DFT results

Task: estimate the LDA result for Sc-substituted AlN in the zinc blende structure, with a Sc cation site fraction of 4.17% (zero pressure, one Al46Sc2N48 SQS) (remark: not checked against measurements).
Answer: energy difference from the wurtzite phase, E − E_wurtzite 51.2 meV per formula unit

Q: What does LDA give for layered hexagonal (held flat) GaN with As on 8.33% of the anion sites (Ga48N44As4 supercell, zero stress) (remark: not checked against measurements)?
A: The energy difference from the wurtzite phase, E − E_wurtzite is 528.5 meV per formula unit.

Task: estimate the r²SCAN result for calcium- and oxygen-doped cubic rocksalt AlN (8.33% of cation sites and 8.33% of anion sites, respectively) (zero pressure, one Al44Ca4N44O4 SQS) (remark: the same calculation in r2SCAN+rVV10 missed its lab check).
Answer: energy difference from the wurtzite phase, E − E_wurtzite 351.7 meV per formula unit

Q: What does r²SCAN give for planar-constrained hexagonal h-Al0.75Sc0.25N with 4.17% of the cations replaced by Y (zero pressure, one Al34Sc12Y2N48 SQS) (remark: not checked against measurements)?
A: The energy difference from the wurtzite phase, E − E_wurtzite is 140.1 meV per formula unit.

Task: estimate the r²SCAN result for rock salt ZnO with Ca on 50% of the cation sites (stress-free, one quasi-random Zn24Ca24O48 cell) (remark: the same calculation in r2SCAN+rVV10 missed its lab check).
Answer: energy difference from the wurtzite phase, E − E_wurtzite -21.4 meV per formula unit

Q: What does HSE06 on r2SCAN+rVV10 geometries give for NaCl-type GaN with 16.7% Mg and 16.7% Hf substitution on the cation sublattice (zero pressure, one Ga32Mg8Hf8N48 SQS) (remark: the same calculation in r2SCAN+rVV10 missed its lab check)?
A: The energy difference from the wurtzite phase, E − E_wurtzite is 448.2 meV per formula unit.

Task: estimate the r2SCAN+rVV10 result for planar-constrained hexagonal h-AlN with 41.7% of the cations replaced by In (zero pressure, one Al28In20N48 SQS) (remark: not checked against measurements).
Answer: energy difference from the wurtzite phase, E − E_wurtzite 347.3 meV per formula unit

Q: What does r²SCAN give for magnesium and titanium co-doped zinc blende GaN, 12.5 at.% Mg and 12.5 at.% Ti on the cation sublattice (zero pressure, one Ga36Mg6Ti6N48 SQS) (remark: not checked against measurements)?
A: The energy difference from the wurtzite phase, E − E_wurtzite is 3.4 meV per formula unit.

Q: What does PBEsol give for NaCl-type GaN with 33.3% Zn and 16.7% Nb substitution on the cation sublattice (zero pressure, one Ga24Zn16Nb8N48 SQS) (remark: the same calculation in r2SCAN+rVV10 missed its lab check)?
A: The energy difference from the wurtzite phase, E − E_wurtzite is 462.2 meV per formula unit.

Task: estimate the HSE06 on r2SCAN+rVV10 geometries result for planar-constrained hexagonal h-Al0.83Sc0.17N with 12.5% of the cations replaced by Y (zero pressure, one Al34Sc8Y6N48 SQS) (remark: not checked against measurements).
Answer: energy difference from the wurtzite phase, E − E_wurtzite 138.2 meV per formula unit

Task: estimate the r²SCAN result for rock salt AlN with Zn on 4.17% of the cation sites and V on 2.08% of the cation sites (stress-free, one quasi-random Al45Zn2VN48 cell) (remark: the same calculation in r2SCAN+rVV10 missed its lab check).
Answer: energy difference from the wurtzite phase, E − E_wurtzite 356.5 meV per formula unit

Task: estimate the HSE06 on r2SCAN+rVV10 geometries result for planar-constrained hexagonal h-Al0.83Sc0.17N with 16.7% of the cations replaced by Lu (zero pressure, one Al32Sc8Lu8N48 SQS) (remark: not checked against measurements).
Answer: energy difference from the wurtzite phase, E − E_wurtzite 126.5 meV per formula unit

Task: estimate the r2SCAN+rVV10 result for h-GaN (layers fixed flat) with 50% Sc on the cation sublattice in fully substituted c-axis columns (Ga24Sc24N48 supercell, zero stress) (remark: not checked against measurements).
Answer: energy difference from the wurtzite phase, E − E_wurtzite 84.6 meV per formula unit

Task: estimate the LDA result for rock salt AlN with Mg on 12.5% of the cation sites and Zr on 12.5% of the cation sites (stress-free, one quasi-random Al36Mg6Zr6N48 cell) (remark: the same calculation in r2SCAN+rVV10 missed its lab check).
Answer: energy difference from the wurtzite phase, E − E_wurtzite 73.1 meV per formula unit

Task: estimate the PBEsol result for AlN in the flat-layer P6_3/mmc-type hexagonal structure (planarity imposed), with Ca on 33.3% and Ta on 16.7% of cation sites (zero pressure, one Al24Ca16Ta8N48 SQS) (remark: not checked against measurements).
Answer: energy difference from the wurtzite phase, E − E_wurtzite 48.4 meV per formula unit

Task: estimate the r2SCAN+rVV10 result for Yb-substituted AlN in the zinc blende structure, with an Yb cation site fraction of 16.7% (zero pressure, one Al40Yb8N48 SQS) (remark: not checked against measurements).
Answer: energy difference from the wurtzite phase, E − E_wurtzite 79.3 meV per formula unit